Simulation summary

compound, space group, case, theory, surface energy per unit area [J/m^2]
Nb5Ru3, P4/mmm, "(110) surface, 6.7 Å film", PET-OMAD-S (machine-learned potential), 2.3